First-principles data

amorphous InGaZnO4 with 6.9 OH groups/nm², O atom (in Cl2HHfO; bonded to H and Hf, and to Ga of the surface; donating an H bond to O) of the adsorbed product of the step O-HfCl3* + H2O → O-HfCl2(OH)* + HCl (earlier: HfCl4 binds at O-H and loses Cl as HCl), coverage 0.86 per nm²; r2SCAN+rVV10 (remark: one small patch, and a learned potential made the glass; the surface is metastable, as it has a lower form; the product may have lower forms); bond length O-H: 0.97 Å; bond length O-Hf: 2.12 Å; bond length O-Ga (to the surface): 1.97 Å; hydrogen-bond length from H to its acceptor (donated to O): 1.89 Å; height above the adsorbate-free surface's top heavy atom: -0.3 Å
H-covered 4H-SiC(0001) with bilayer steps, apart from the reacting sites, reaction GeH4(g) → GeH3* + H* (dissociative adsorption) at two neighbouring atoms of a step's edge (bare C and bare C), 2.62 nm² cell; r2SCAN+rVV10 (remark: this method missed its lab check on barriers; a spin crossing wasn't calculated; its electronic state is in doubt; the saddle covers only part of the step); activation barrier (from the adsorbed state): 0.12 eV; transition-state energy (relative to the separated reactants): -0.09 eV; reverse barrier: 3.50 eV; overall barrier (largest rise from any state to a later one): 0.12 eV
Pd2Si (P-62m), Li migration by the vacancy mechanism, on Pd's site, paired with a vacancy of Pd, rich limits set by the pure elements or spontaneous vacancies, ignoring other compounds; optB86b-vdW on r2SCAN geometries (remark: the same calculation in r2SCAN missed its lab check; the whole cell distorts, so it may depend on the cell's size; diffusion in real samples may be far faster); activation energy of diffusion with equilibrium vacancies (Pd-rich): 2.84 eV; activation energy of diffusion with equilibrium vacancies (Si-rich): 1.83 eV
baddeleyite (zirconia), As_{O} center, on the O site with 4 Zr neighbours at a mean 2.21 Å, net spin 0 μB at charge +5 and 1 μB at charge +4, in a metastable form at charge +5; HSE06 (remark: it has rearranged away from the named sites; one charge is never the lowest (negative U); an unsure charge correction; the host also self-traps holes; such energies were too low in their lab check); vertical emission energy if radiative (hole capture at charge +4): 0.17 eV; vertical photoionization energy (hole release from charge +5): 4.46 eV
elementary step CH3CH2CH2CH2* → CH3CH2CH2CH* + H* on the Si-terminated (210) surface of HfSi (cell with b < c < a); harmonic transition-state theory on RPBE//rev-vdW-DF2; log10 of the forward rate constant in s⁻¹ (200 °C): 5.8; log10 of the forward rate constant in s⁻¹ (300 °C): 7.1; log10 of the forward rate constant in s⁻¹ (400 °C): 8.0; log10 of the backward rate constant in s⁻¹ (300 °C, per site at unit coverages): 4.0
GaS monolayer, free-standing, with one top-side S point vacancy and one V atom, where it lands from above, in a periodic sheet of 63 atoms; r2SCAN+rVV10; highest filled level relative to the vacuum (on the atom's side): -5.20 eV; lowest empty level relative to the vacuum (on the atom's side): -4.25 eV
protolysis reaction Rh(CH2CHCH2)(CO)2(g) + CH3C(O)OH(g) → Rh(CH3C(O)O)(CO)2(g) + CH3CHCH2(g); transition-state theory with Eckart tunneling on PW6B95-D3(BJ)//ωB97X-D3(BJ) (remark: the same calculation in ωB97M-V missed its lab check on rates; part of the path wasn't followed, so the barrier may be higher); log10 of the rate constant in cm³ molecule⁻¹ s⁻¹ (100 °C, high-pressure limit): -24.4; log10 of the rate constant in cm³ molecule⁻¹ s⁻¹ (200 °C, high-pressure limit): -22.6; log10 of the rate constant in cm³ molecule⁻¹ s⁻¹ (300 °C, high-pressure limit): -21.4; log10 of the rate constant in cm³ molecule⁻¹ s⁻¹ (400 °C, high-pressure limit): -20.4
CH3CH2OH* dissociation into CH3CH2O* + H* on the Ir(111) surface at an acac coverage of 3.1 nm⁻², 1.61 nm² cell, acac: acetylacetonate; harmonic transition-state theory on rev-vdW-DF2 (remark: this method missed its lab check on clean surfaces' barriers; the layer has a lower arrangement that the search missed; the layer rearranges into a lower form than its reference; the search may have missed a lower arrangement of the layer); log10 of the forward rate constant in s⁻¹ (200 °C): 7.7; log10 of the forward rate constant in s⁻¹ (300 °C): 8.6; log10 of the forward rate constant in s⁻¹ (400 °C): 9.3
gaseous RhO(OH)2, name: dihydroxooxorhodium; binary-encounter-Bethe (BEB) theory on G0W0 levels//ωB97X-D3(BJ) (remark: not checked against measurements); electron-impact ionization rate coefficient (Maxwellian electrons, kT = 2 eV): 1.9e-16 m³/s; electron-impact ionization rate coefficient (Maxwellian electrons, kT = 3 eV): 1.7e-15 m³/s; electron-impact ionization rate coefficient (Maxwellian electrons, kT = 5 eV): 1.2e-14 m³/s; electron-impact ionization rate coefficient (Maxwellian electrons, kT = 10 eV): 6.7e-14 m³/s
amorphous In-Ga-Zn oxide (In:Ga:Zn = 1:4:1), In atom (bonded to 6 O; 2.77 Å from the defect) at an O vacancy with one H 2.6 Å away (charge -1; as H on metal; the missing O was bonded to 1 In and 2 Ga; the metals nearest to the vacant site are Ga at 1.4 Å, In at 1.9 Å, Ga at 2.1 Å, Zn at 3.1 Å and Ga at 3.4 Å); HSE06 on r2SCAN geometries (remark: such values missed their lab check, which had only other elements; a learned potential made the glass; metals trap two of the electrons, and in HSE06 such forms are almost never as stable as charge +1); quadrupole coupling C_Q of ¹¹⁵In: 175 MHz
Ge(001)-(2×1)-H surface, reaction BH3(g) + H* → BH2* + H2(g) (exchange with a surface group; the two bonds swap partners) at a surface Sn atom next to Ge, 2.56 nm² cell; ωB97M-V//r2SCAN+rVV10 (remark: not checked against measurements); adsorption energy before reaction (negative if bound): -0.77 eV; reaction energy (from the separated reactants to the separated products): 0.12 eV; reaction energy (from the separated reactants to the adsorbed products, before desorption): 0.11 eV; desorption energy of the gaseous product: 0.01 eV
the aqueous cleavage of the Ge-Ge bond of Ge(GeH3)(OH)F-GeH3 (a cluster model of germanium) by HF, 3 further explicit waters, etchant at 1 mol/L, associative path; PBE0-D3(BJ)/SMD//B3LYP-D4 (remark: this method missed its lab check); Gibbs energy of the reactant complex relative to the separated reactants (25 °C): 17.0 kJ/mol; Gibbs energy of the first intermediate relative to the separated reactants (adduct, 25 °C): 36.0 kJ/mol; Gibbs energy of the second transition state relative to the separated reactants (Ge-Ge breaks, 25 °C): 140.8 kJ/mol; Gibbs energy of the second intermediate relative to the separated reactants (with the bond broken and a new group on the center, 25 °C): 128.5 kJ/mol; Gibbs energy of the product complex relative to the separated reactants (25 °C): 15.6 kJ/mol
rutile SnO2, clean (110) surface, ordered monolayer of the amine C10H6F17N (R-NH2 → RNH2*, R = 1H,1H,2H,2H-perfluorodecyl), 3.11 molecules per nm², 2 per cell; rev-vdW-DF2 (remark: this kind of calculation missed its lab check; sensitive to the slab's thickness; such changes were mostly too negative); change in work function on coating (the step in the vacuum level, with no band bending): -1.38 eV
amorphous oxide with a metal composition of In:Ga:Zn = 3:1:1, 11 non-hydroxyl O atoms (those within 4 Å of the defect) at interstitial H (charge +1; as a hydroxyl; nearest metals Zn at 2.4 Å, Zn at 2.4 Å, In at 2.7 Å, In at 2.9 Å and Ga at 3.0 Å); r2SCAN (remark: not checked against measurements; a learned potential made the glass; without the cell's charged background, about 0.2 eV higher per unit of positive charge); mean initial-state O 1s binding-energy shift (relative to the same atoms without the defect): 0.06 eV
monoclinic HfO2 (P21/c), Zr on Hf's site next to interstitial Cu, charge -1; r2SCAN (remark: such values missed their lab check, which had only other elements); initial-state Hf 4f binding-energy shift from the perfect crystal (one atom 2.6 Å from the defect's centre): -0.67 eV; initial-state Hf 4f binding-energy shift from the perfect crystal (one atom 2.8 Å from the defect's centre): -0.42 eV; initial-state Hf 4f binding-energy shift from the perfect crystal (one atom 3.1 Å from the defect's centre): -0.10 eV; initial-state Hf 4f binding-energy shift from the perfect crystal (one atom 3.9 Å from the defect's centre): -0.09 eV; initial-state Hf 4f binding-energy shift from the perfect crystal (one atom 4.0 Å from the defect's centre): -0.48 eV; initial-state Hf 4f binding-energy shift from the perfect crystal (one atom 5.0 Å from the defect's centre): -0.44 eV
RhCl(PF3)2* → Rh(PF3)2* + Cl* on Rh(211) already carrying 7.9 × 10¹⁴ O adatoms/cm², 1.78 nm² cell; RPBE//rev-vdW-DF2 (remark: the barrier may be far too high, as the path may not begin at the reactant's lowest pose; the saddle has no imaginary mode on a rigid slab; the layer rearranges into a higher form than its reference, and a lower one may exist); energy of the transition state relative to the gas-phase reactant: 0.17 eV
amorphous oxide with a metal composition of In:Ga:Zn = 5:1:3, O atom (neighbours Ga at 1.92 Å (which has 4 O), Zn at 2.04 Å (4 O), Zn at 2.16 Å (5 O), In at 2.25 Å (5 O); 2.76 Å from the defect) at an O vacancy holding one H (charge +1; as H on metal; the missing O was bonded to 2 In and 2 Zn; nearest metals Zn at 1.8 Å, In at 2.2 Å, In at 2.2 Å, Zn at 2.9 Å and Zn at 3.5 Å); r2SCAN (remark: not checked against measurements; a learned potential made the glass; without the cell's charged background, about 0.2 eV higher per unit of positive charge; with the core hole its sign may differ); initial-state O 1s binding-energy shift (relative to its element's mean in the defect-free film): 0.59 eV; initial-state O 1s binding-energy shift (relative to the same atom without the defect): 0.32 eV
bare β-Si3N4(0001), band of the C-C stretch of CH3 bonded to C (mixed with the N-C stretch of CH2 bonded to C and N; the 3rd highest in wavenumber of 3 such; one mode per cell) at the reacting site after the step Hf(NEtMe)4 → Hf(NEtMe)3* + NEtMe*, 1.5 nm² cell; PBEsol (remark: not checked against measurements; the product may have lower forms); infrared intensity (per cell, field normal to the surface): 7.7 km/mol
an extra Co atom in amorphous SiO2 with one OH group to six Si, charge +2, mean over cells' lowest sites; r2SCAN (remark: the glass is a bond-switching model); Bader charge of Co: 1.45 e; net spin moment: 3 μB
Zr2Al2O7 in non-crystalline form, one Kr atom; transition-state theory on r2SCAN+rVV10 (remark: not checked against measurements; a learned potential made the glass; uncertain by an order of magnitude or more; a real film may be far more permeable; in some cells the gas only turns or shifts at the saddle, or a lower path may be missing, or what the saddle joins is unconfirmed, or the barrier is only a lower bound for its path); log10 of the permeability in mol/(m s Pa) (dilute gas, 25 °C, median over 5 cells): -121.1; log10 of the permeability in mol/(m s Pa) (dilute gas, 200 °C, median over 5 cells): -81.7; log10 of the permeability in mol/(m s Pa) (dilute gas, 400 °C, median over 5 cells): -61.8
Al7InN8 (Cm, #8), Ce_{In} center, an ordered alloy; DD-RSH-CAM (remark: less sure for a partly filled d or f shell; not checked against measurements); transition level above valence band (+1/0): 3.28 eV; transition level below conduction band (+1/0): 1.94 eV
quartz (silica) (P3221, #154), V_{Si}-H_{i} pair, net spin 0 μB at charge -1 and 1 μB at charge -2; HSE06 (remark: a lower electronic state was found; one charge is never the lowest (negative U); one vibration describes it poorly; from an extrapolated curve; such values missed their lab check); Huang Rhys factor (charge -2, from the geometry of charge -1): 150
Si dangling bond (backed by two Si and one Ge) with added F near the interface of nitrided SiO2 on Si0.75Ge0.25(110) strained to Si, 1.0 Å into the Si0.75Ge0.25 from interface 2; r2SCAN (remark: one site in one model; shallow levels aren't counted; a lower structure may be missing); stable charge across the gap of Si0.75Ge0.25: 0.00 e
c-boron nitride, Fe_{B} center, net spin 5 μB at charge 0 and 4 μB at charge -1; HSE06 (remark: such values missed their lab check); relaxation energy (charge 0, from the geometry of charge -1): 0.39 eV; Huang Rhys factor (charge 0, from the geometry of charge -1): 2.8; effective phonon energy (charge 0, along the 0/-1 configuration coordinate): 126 meV; relaxation energy (charge -1, from the geometry of charge 0): 0.39 eV; Huang Rhys factor (charge -1, from the geometry of charge 0): 2.8; effective phonon energy (charge -1, along the 0/-1 configuration coordinate): 128 meV
Si3H8* → SiH3SiHSiH3* + H* on the Si-terminated NiSi2(111) surface with 5.2 CH2CHCH2/nm² preadsorbed, 1.15 nm² cell; rev-vdW-DF2 (remark: the layer has a lower arrangement that the search missed; the surface itself rearranges; the layer rearranges into a lower form than its reference; the search may have missed a lower arrangement of the layer; the barrier may be too low, as DFT didn't follow the whole path); Si-H distance in the transition state (breaking bond): 2.46 Å; magnitude of the transition state's imaginary frequency (rigid slab): 47 cm-1; net Bader charge on the adsorbate in the transition state: -0.64 e; zero-point correction to the forward barrier: -0.07 eV
Si0.5Ge0.5(100)-(2×1) with its dimer atoms each bearing one F, etch step F2(g) → F (on a further Si and a further Ge) + F (on the site's own Ge), with the surface's Si-Ge parted (the first reaction of F2 near the Ge-Ge back bond of (*Ge)GeF3; once the site has reacted with 2 F2), 1.22 nm² cell; transition-state theory on HSE06-D3(BJ)//r2SCAN+rVV10 (remark: r2SCAN+rVV10 missed its lab check on barriers; a lower path may exist; another bond may react more easily; one random arrangement of the alloy; the saddle may be that of another motion); log10 of the rate of crossing the barrier in s⁻¹ (from the gas at 1 Torr, per free site, 25 °C): 2.1; log10 of the rate of crossing the barrier in s⁻¹ (from the gas at 1 Torr, per free site, 250 °C): 2.7; log10 of the rate of crossing the barrier in s⁻¹ (from the gas at 1 Torr, per free site, 600 °C): 3.1
reaction ZrCpCl3* + Al* → ZrCpCl2* + AlCl* on Al-terminated D023-ZrAl3(110); r2SCAN+rVV10//rev-vdW-DF2 (remark: the same calculation in rev-vdW-DF2 missed its lab check); activation barrier from the separately adsorbed reactants: 0.67 eV
hexagonal La2O3 (P-3m1), Zr on La's site next to interstitial O, charge +1, on the O site with 6 La at 2.73 Å; r2SCAN (remark: such values missed their lab check); initial-state O 1s binding-energy shift from the perfect crystal (one atom 3.1 Å from the defect's centre): 0.38 eV; initial-state O 1s binding-energy shift from the perfect crystal (one atom 3.5 Å from the defect's centre): 0.06 eV; initial-state O 1s binding-energy shift from the perfect crystal (one atom 3.6 Å from the defect's centre): -0.04 eV; initial-state O 1s binding-energy shift from the perfect crystal (one atom 3.8 Å from the defect's centre): 0.12 eV; initial-state O 1s binding-energy shift from the perfect crystal (one atom 4.5 Å from the defect's centre): 0.09 eV
α-alumina, N_{i} center, net spin 2 μB at charge +1 and 1 μB at charge 0; r2SCAN (remark: the same atoms are lower as another defect; such energies were too low in their lab check); vertical emission energy if radiative (electron capture at charge +1): 3.82 eV; vertical photoionization energy (electron release from charge 0): 6.78 eV; vertical emission energy if radiative (hole capture at charge 0): 0.38 eV; vertical photoionization energy (hole release from charge +1): 3.34 eV
amorphous oxide of In and Ga in the atomic ratio 1:5, In atom (with a share of the trapped electrons; neighbours O at 2.11, 2.18, 2.22 and 2.47 Å; nearest metal Ga at 2.68 Å; 3.66 Å from the defect) at interstitial H (charge -1; as a hydroxyl; nearest metals Ga at 2.2 Å, Ga at 2.3 Å, Ga at 2.3 Å, Ga at 2.6 Å and Ga at 2.7 Å); HSE06 ΔSCF on r2SCAN geometries (remark: not checked against measurements; a learned potential made the glass; metals trap two of the electrons, and in HSE06 such forms are almost never as stable as charge +1; includes a lasting rearrangement of the glass; without the cell's charged background, about 0.2 eV higher per unit of positive charge); core-level In 3d binding-energy shift (relative to its element's mean in the defect-free film): -0.42 eV
IrSi (iridium monosilicide) (Pnma, #62), Au dissolved, rich limits set by the pure elements or spontaneous vacancies, ignoring other compounds; optB86b-vdW on r2SCAN geometries (remark: the same calculation in r2SCAN missed its lab check); equilibrium activation energy of diffusion by Si vacancies, from its most stable site (Ir-rich): 3.63 eV; equilibrium activation energy of diffusion by Si vacancies, from its most stable site (Si-rich): 7.52 eV
amorphous In-Zn oxide (In:Zn = 5:1), O atom (bonded to 4 In; 2.97 Å from the defect) at an O vacancy holding one H (charge +1; as H on metal; the missing O was bonded to 3 In and 1 Zn; nearest metals In at 1.8 Å, In at 2.0 Å, Zn at 2.2 Å, In at 2.4 Å and In at 3.4 Å); r2SCAN (remark: not checked against measurements; a learned potential made the glass; includes a lasting rearrangement of the glass; without the cell's charged background, about 0.2 eV higher per unit of positive charge; with the core hole its sign may differ); initial-state O 1s binding-energy shift (relative to its element's mean in the defect-free film): 0.20 eV; initial-state O 1s binding-energy shift (relative to the same atom without the defect): -0.12 eV